[r2SCAN+rVV10] hexagonal delafossite YCuO2, under an applied pressure of 9 GPa (remark: doubtful): reciprocal of the direction-averaged inverse hole effective mass = 4.629 m_e
[PBE+D3(BJ)] α-stannous oxide, +1.5% equibiaxial strain in (001) (remark: without LO-TO splitting): maximum zone-center phonon frequency (no LO-TO splitting) = 425 cm^-1